First-principles data

According to transition-state theory on HSE06-D3(BJ)//r²SCAN+rVV10, the reaction [C4H9O3P]H* + HfCl4 → [C4H9O3P]HfCl3* + HCl at a full inhibitor layer of butylphosphonic acid (bound by BuPO3H2 + OH* → PC4H10O3* + H2O; 3.4 per nm²), less one molecule per cell, on a-SiO2 slab with 4.1 surface OH per nm² (1.45 nm² cell, gas at 10 Pa) (remark: not checked against measurements; from a constrained structure, not a true saddle; one patch of a glass that a learned potential made; the constraint may raise the top; the products lie above the transition state; the separated products may be too high; the slab has a lower form; with estimated vibrations) has a log10 of the site-normalised net rate (s⁻¹) at 150 °C, parallel reactions not considered of 2.1, a log10 of the site-normalised net rate (s⁻¹) at 250 °C, parallel reactions not considered of 4.0 and a log10 of the site-normalised net rate (s⁻¹) at 350 °C, parallel reactions not considered of 4.1.